Calculated properties

Calculations on the reaction O-H* + Ru(C6H6)(chd) → O-Ru(C6H6)(chd·H)* (Ru(C6H6)(chd) = (benzene)(1,3-cyclohexadiene)ruthenium) at a full inhibitor layer of acetic acid (bound by AcOH + OH* → C2H3O2* + H2O; 3.4 per nm²), less one molecule per cell, on amorphous SiO₂ film surface with an areal OH density of 4.1/nm² (1.45 nm² supercell) with r²SCAN+rVV10 (remark: a spectator ligand has slipped on or left its metal; an unconfirmed saddle; one patch of a glass that a learned potential made; the slab has a lower form) yield a Bader charge of the reacting O atom at the transition state of -1.54 e, a Bader charge of the reacting H atom at the transition state of 0.31 e, a Bader charge of the reacting Ru atom at the transition state of 0.85 e and a Bader charge of the reacting C atom at the transition state of -0.17 e.